Calculated properties

compound; space group; case; measured; theory; remark; result
La3In3Ga; P-1; neutral lanthanum-site vacancy (8-fold site), 28-atom simulation cell, with respect to the elemental phases; -; WC; doubtful: it includes the strain energy of another functional's geometry; ΔE_f 2.92 eV
double perovskite Sr2AlTaO6; -; -; -; SCAN0; -; "calculated largest gap near E_F 6.279 eV; calculated highest occupied to lowest unoccupied eigenvalue gap 6.279 eV"
Cr3Al4; I4/mmm; neutral aluminum-site vacancy (next to 8 Al and 6 Cr), supercell of 35 atoms, under chromium-rich conditions; -; rMS-RPBEl; doubtful: it includes the strain energy of another functional's geometry; ΔE_f 1.67 eV
Cu2O; P43212; (1 0 1) face, 10.5 Å thick film; Cu2O (cuprite, Pn-3m): electron affinity 3.3 eV (approximate); DFT-r2SCAN; doubtful: the cells may differ in a second way, such as a distortion that only some of them made, so their differences needn't come from the stated change; CBM depth below vacuum 4.59 eV
ZrAgAl; P-62m; (10-10) face, 5.9 Å thick film; -; r2SCAN+SOC; doubtful: it includes the strain energy of another functional's geometry; surface energy σ 1.94 J m⁻²
SrBiO2Cl; P21/m; -; -; TM; -; electron effective mass m* 0.91 m₀
LaYAgAl; F-43m; (1 1 0) face, 5.2 Å thick film; -; DFT-HSE06; doubtful; density of states N(E) averaged over approximately E_F ± 0.2 eV 0.722 states/eV per atom
NbS2Br2; C2/m; two-dimensional crystal, N = 3 layers; -; HSE06+D3; -; cleaving energy 0.20 J m⁻²